{"formula": "Mn₂Sr₂OTe₂F₂", "sg": "I4/mmm, #139", "case": "ε = -1.5% along [110], all other strain components zero", "xc": "HSE", "theoretical smallest direct gap [eV]": 2.704, "max. atomic spin moment m_s [μB]": 4.244, "strain energy E_s [meV/atom]": 1.825, "uniaxial normal stress (compression negative) [GPa]": -1.948}
{"formula": "LaLi₃Sb₂", "sg": "P3̄m1, #164", "xc": "TASK", "theoretical smallest direct gap [eV]": 1.499}
{"formula": "GeAs₂Te₄", "sg": "R3̄m, #166", "xc": "optB88-vdW", "theoretical smallest direct gap [eV]": 0.374}
{"formula": "CaCdBa₂Se₄", "sg": "P2/m, #10", "xc": "HISS", "theoretical smallest direct gap [eV]": 2.706}